Calculated properties

NaSbO3 (Cmcm, #63) | DFT-r2SCAN | net spin moment: 0.0 μ_B/atom
barium zinc titanium nitride BaZnTi2N4 (Ama2, #40) | DFT-r2SCAN | V/N: 17 Å3/atom